{"compound": "ordered Ta0.125Nb0.875", "space_group": "No. 139", "method": "DFT (PBEsol)", "C33 [GPa]": 271.1, "C44 [GPa]": 27.11, "Poisson's ratio (Voigt–Reuss–Hill average)": 0.405, "aggregate compressional wave velocity V_P [km s⁻¹]": 4.901, "transverse acoustic velocity v_T in polycrystalline form [km s⁻¹]": 1.954, "Debye temperature (elastic) [K]": 253.7}
{"compound": "SnSSe", "space_group": "No. 12", "system": "sheet, 1 layer thick", "method": "r²SCAN+D3(BJ)", "IP [eV]": 6.5}
{"compound": "CdSnZn2Te4 (100) surface", "space_group": "No. 82", "system": "13.0 Å thick film", "method": "HISS+SOC", "remark": "doubtful: the cells may differ in a second way, such as a distortion that only some of them made, so their differences needn't come from the stated change", "conduction band minimum below the vacuum level [eV]": 4.1}
{"compound": "CuAgZnSiSe2Te2", "space_group": "No. 5", "method": "hybrid DFT (HSE06)", "ΔH_mix relative to Cu2ZnSiSe2Te2 (Fmm2) and Ag2ZnSiSe2Te2 (Fmm2) [meV atom⁻¹]": 5.899}
{"compound": "YbLu3O4Cl4", "space_group": "Pm", "method": "r²SCAN+D3(BJ)", "hole conductivity effective mass (directional harmonic mean) [m_e]": 1.880, "ΔH_mix relative to YbOCl (R-3m) and LuOCl (R-3m) [meV atom⁻¹]": -0.129}
{"compound": "Tl2CdGeS4 (001) surface", "space_group": "No. 121", "system": "16.2 Å thick film", "method": "DFT (PBEsol)", "work function φ [eV]": 5.4}
{"compound": "HfPd2Cu", "system": "(100) film, thickness ≈ 8 Å, indexed as {110} in the underlying tetragonal cell, Au substituted for the outermost Cu", "method": "vdW-DF-cx", "N(E) within ~0.2 eV of E_F [states/eV per atom]": 0.769}
{"compound": "Pt2Al", "space_group": "No. 62", "method": "hybrid DFT (HSE06)", "bulk elastic modulus [GPa]": 224}